Simulation summary

Sc$_6$RuBi$_2$ (space group No. 189), neutral Ru$_{Bi}$ defect, periodic cell with 27 atoms by r2SCAN+SOC => density of states within about 0.4 eV of the Fermi level 0.902 states/eV per atom
La3RhZn3Sn2 (space group P-62m) by r²SCAN => density of states within about 0.4 eV of the Fermi level 0.409 states/eV per atom
Ti$_3$Sn (space group No. 221), Ga$_{Sn}$ defect, 1/8 substitution by optPBE-vdW => density of states within about 0.4 eV of the Fermi level 1.500 states/eV per atom
Mg3TiNi4 (space group P4/mmm), Cu substituting for Ni (9-fold site), 1 in 16 by r2SCAN+rVV10 => density of states within about 0.4 eV of the Fermi level 0.581 states/eV per atom